Simulation summary

Q: What does r2SCAN+U give for Ag3PuF8 (space group C2/m)?
A: The ρ × λ (worst axis) is 383 ×10⁻¹⁶ Ω m² and the spin polarization of the current is 100 %.

Task: estimate the r2SCAN + SOC result for C26H39Cl2N2O4Sc (space group C2).
Answer: SOC-corrected r2SCAN band gap 3.26 eV

Task: estimate the DFT-r2SCAN result for Sr3CaAl8 (space group P3m1).
Answer: width of the hyperbolic region 0.00 eV and ⟨ε2^inter⟩ (800–2500 nm) 42

Q: What does DFT-r2SCAN give for Hf4RhIr3 (space group I4/mmm)?
A: The CIE 1976 lightness is 72, the CIE a* is 7, the yellowness (b*) is 11 and the CIELAB chroma is 13.